| formula | space group | system | theory | result |
|---|---|---|---|---|
| Al3GaO6 | R3 | - | PBEsol+D3(BJ) | ΔEf -3.0 eV atom⁻¹ |
| NiRuGe2 | P21 | +0.5% isotropic strain within the (010) plane | r2SCAN meta-GGA | Fermi-level density of states 0.135 states/eV per atom |
| Ni5Pt2Fe3 | C2/m | - | DFT (PBE) | a-axis length 8.529 angstrom; lattice parameter b 2.633 angstrom; cell parameter along the c axis 11.16 angstrom; crystallographic density Dx 11.49 g/cm^3; avg. NN distance rNN 2.528 angstrom; lattice parameter β (conventional cell) 101.0 ° |
| Cd2SeTe | R3m | - | r2SCAN meta-GGA | structural energy difference relative to the P3m1 form -0.44 meV/atom |
| SnPbBi2O6 | Pmm2 | - | DFT (PBEsol) | directionally averaged hole effective mass (harmonic mean) 1.038 mₑ |
| Zr3Ag | Pm-3m | - | revPBE | density of states N(E) averaged over approximately EF ± 0.2 eV 1.406 states/eV per atom; average Fermi velocity 2.613 10⁵ m/s |
| GaInSe2 | - | two-dimensional crystal, uniaxial strain εxx = +0.8%, x ∥ shortest lattice vector | DFT (PBEsol) | energy relative to the unstrained structure 0.347 meV/atom; 2D uniaxial stress σ (positive in tension) 0.429 N/m |
| MgAlCH | P4/mmm | [110] axis strained uniaxially by +0.75% | DFT (PBEsol) | a-axis length 3.027 angstrom; cell parameter along the c axis 4.322 angstrom; crystallographic density Dx 2.696 g/cm^3; avg. NN distance rNN 2.128 angstrom; d_min(Al–first shell) 2.128 angstrom; distance from Al to its farthest first-shell neighbor 2.161 angstrom |